Simulation summary

polar orthorhombic (Pca21) Hf0.5Zr0.5O2 with Gd on 6.25% of the cation sites and compensating vacancies on 1.56% of the O sites ((001) epitaxial film, +1% biaxial strain, alloy modeled by one Hf15Zr15Gd2O63 SQS) was studied in r2SCAN+rVV10, where its mean Born effective charge of Gd equals 4.02 e, its mean Born effective charge of Hf equals 5.22 e, its mean Born effective charge of Zr equals 5.29 e and its mean Born effective charge of O equals -2.63 e.
Within r2SCAN+rVV10, monoclinic (P21/c) HfO2 with Gd on 6.25% of the cation sites and compensating vacancies on 1.56% of the O sites (clamped to the polar phase's (001) plane at -3% biaxial strain, in its own lowest orientation, one quasi-random Hf30Gd2O63 cell) is found to have a mean Born effective charge of Gd of 3.95 e, a mean Born effective charge of Hf of 5.12 e and a mean Born effective charge of O of -2.57 e.